Computed values

Task: estimate the r2SCAN meta-GGA result for a Pd atom occupying a Zn lattice site in ordered Mg0.25Zn0.75Se (P-43m) (an ordered alloy) (remark: this charge state isn't settled).
Answer: dNN(Pd–Se) at q = +1 2.50 angstrom and Pd displacement from the ideal lattice site, charge state +1 0.01 angstrom